Simulation summary

gaseous Ru(O)H2, name: dihydridooxoruthenium / ωB97M-V//ωB97X-D3(BJ) (remark: not checked against measurements) / vertical ionisation energy (VIE): 9.31 eV / adiabatic ionisation potential (AIP) for forming the rearranged cation: 7.85 eV / vertical electron affinity: 1.30 eV / EA (adiabatic): 1.76 eV / vertical detachment energy (VDE) of the anion: 2.16 eV
gaseous NbO(OH), name: hydroxooxoniobium / r2SCAN-D4//ωB97X-D3(BJ) (remark: not checked against measurements) / vertical ionisation energy (VIE): 7.47 eV / adiabatic ionization energy (AIE): 7.32 eV / vertical electron affinity: 0.80 eV
gaseous TaF3Cl, name: chlorotrifluorotantalum / PBE0-D3(BJ)//ωB97X-D3(BJ) (remark: not checked against measurements) / vertical ionisation energy (VIE): 8.69 eV / adiabatic ionization energy (AIE): 7.47 eV / vertical electron affinity: 0.96 eV / EA (adiabatic): 1.76 eV / vertical detachment energy (VDE) of the anion: 2.52 eV
gaseous SnF4(NMe3), name: tetrafluoro(trimethylamine)tin / PBE0-D3(BJ)//ωB97X-D3(BJ) (remark: not checked against measurements) / vertical ionisation energy (VIE): 11.18 eV / adiabatic ionization potential (cation consists of loosely bound fragments): 8.75 eV / vertical electron affinity: 0.19 eV / EA (adiabatic): 1.45 eV / vertical detachment energy (VDE) of the anion: 2.89 eV
gaseous MeNO2, name: nitromethane / PBE0-D3(BJ)//ωB97X-D3(BJ) / vertical ionisation energy (VIE): 11.35 eV / adiabatic ionization energy (AIE): 10.98 eV
gaseous HiPr-fmd, name: N,N'-diisopropylformamidine / B2GP-PLYP-D3(BJ)//ωB97X-D3(BJ) / vertical ionisation energy (VIE): 8.24 eV / adiabatic ionization energy (AIE): 7.92 eV
gaseous TiCl4(NH3), name: amminetetrachlorotitanium / PBE0-D3(BJ)//ωB97X-D3(BJ) (remark: not checked against measurements) / vertical ionisation energy (VIE): 10.54 eV / adiabatic ionization energy (AIE): 9.69 eV / vertical electron affinity: 2.06 eV / EA (adiabatic): 2.58 eV / vertical detachment energy (VDE) of the anion: 2.98 eV
gaseous InMe(nBu), name: butyl(methyl)indium / ωB97M-V//ωB97X-D3(BJ) (remark: not checked against measurements) / vertical ionisation energy (VIE): 6.57 eV / adiabatic ionization energy (AIE): 5.52 eV / vertical electron affinity: 0.78 eV / EA (adiabatic): 1.28 eV / vertical detachment energy (VDE) of the anion: 1.49 eV
gaseous AlMeBr2, name: dibromo(methyl)aluminium / CCSD(T)//ωB97X-D3(BJ) / vertical ionisation energy (VIE): 10.73 eV / adiabatic ionization energy (AIE): 10.16 eV
gaseous CH3CHF, name: 1-fluoroethyl radical / CCSD(T)//ωB97X-D3(BJ) (remark: not checked against measurements) / vertical ionisation energy (VIE): 8.55 eV / vertical detachment energy (VDE) of the anion: 0.87 eV
gaseous InFI2, name: fluorodiiodoindium / B2GP-PLYP-D3(BJ)//ωB97X-D3(BJ) (remark: not checked against measurements) / vertical ionisation energy (VIE): 9.99 eV / adiabatic ionization energy (AIE): 9.70 eV / EA (adiabatic): 2.38 eV
gaseous Cr(CO)5, name: pentacarbonylchromium / B2GP-PLYP-D3(BJ)//ωB97X-D3(BJ) / vertical ionisation energy (VIE): 8.99 eV